Computed values

Calculations on amorphous B68N32 at 3.021 g/cm³ with r2SCAN+rVV10 (remark: a learned potential made the glass) yield a P of 9.7 GPa.
With r2SCAN+rVV10, we obtain for glassy BCH (atomic ratio B:C:H = 40:55:5, density 2.944 g/cm³) (remark: a learned potential made the glass; the glass is under strong stress) a P of 20.4 GPa.
Calculations on amorphous Si74N26 at 2.586 g/cm³ with r2SCAN+rVV10 (remark: a learned potential made the glass) yield a P of 0.6 GPa.
Calculations on glassy silicon-carbon-nitrogen (22 at.% Si, 64 at.% C and 14 at.% N, density 2.626 g/cm³) with r2SCAN+rVV10 (remark: a learned potential made the glass) yield a P of -0.8 GPa.
Calculations on glassy C0.61B0.39 (density 3.122 g/cm³) with r2SCAN+rVV10 (remark: a learned potential made the glass; the glass is under strong stress) yield a P of 29.4 GPa.
With r2SCAN+rVV10, we obtain for amorphous C69H31 at 1.988 g/cm³ (remark: a learned potential made the glass) a P of 7.0 GPa.
Calculations on glassy SiNH (atomic ratio Si:N:H = 64:9:27, density 2.093 g/cm³) with r2SCAN+rVV10 (remark: a learned potential made the glass) yield a P of 1.2 GPa.
Calculations on glassy SiNH (atomic ratio Si:N:H = 41.5:53.5:5, density 2.8 g/cm³) with r2SCAN+rVV10 (remark: a learned potential made the glass) yield a P of -6.6 GPa.
With r2SCAN+rVV10, we obtain for amorphous Si59C41 at 2.348 g/cm³ (remark: a learned potential made the glass) a P of -6.5 GPa.
Calculations on glassy silicon-carbon (36 at.% Si and 64 at.% C, density 2.043 g/cm³) with r2SCAN+rVV10 (remark: a learned potential made the glass) yield a P of -3.0 GPa.
With r2SCAN+rVV10, we obtain for glassy silicon-carbon (67 at.% Si and 33 at.% C, density 2.352 g/cm³) (remark: a learned potential made the glass) a P of -6.6 GPa.
With r2SCAN+rVV10, we obtain for glassy silicon-carbon (62 at.% Si and 38 at.% C, density 2.280 g/cm³) (remark: a learned potential made the glass) a P of -6.1 GPa.
Calculations on amorphous C69N13Si11O7 at 3.003 g/cm³ with r2SCAN+rVV10 (remark: a learned potential made the glass; the glass is under strong stress; the alloy has partly unmixed) yield a P of 10.6 GPa.
Calculations on glassy C (density 2.8 g/cm³) with r2SCAN+rVV10 (remark: a learned potential made the glass) yield a P of 3.1 GPa.
Calculations on amorphous Si56C44 at 2.342 g/cm³ with r2SCAN+rVV10 (remark: a learned potential made the glass) yield a P of -8.3 GPa.
Calculations on amorphous C48H27B25 at 2.213 g/cm³ with r2SCAN+rVV10 (remark: a learned potential made the glass; the glass is under strong stress) yield a P of 10.5 GPa.